Calculated properties

According to PBEsol, AgLaO3 [Ama2] has a highest Γ-point phonon frequency of the simulation cell of 613.9 1/cm.
At the r²SCAN level, ordered K2PtSe0.5S1.5 [C2] shows a highest Γ-point phonon frequency of the simulation cell of 335.3 1/cm and a mixing enthalpy with respect to Immm K2PtSe2 and Immm K2PtS2 of 4.698 meV per atom.
According to r²SCAN, ordered Cd0.5Zn0.5GeO2 [Pm] has a highest Γ-point phonon frequency of the simulation cell of 663.6 1/cm.
According to PET-OMAD-S (machine-learned potential), GePb3SiC4Sn [P1] has a highest Γ-point phonon frequency of the simulation cell of 701.9 1/cm and a mixing enthalpy with respect to I-4 GeSi4C4Sn and I-4 GePb4C4Sn of 14.43 meV per atom.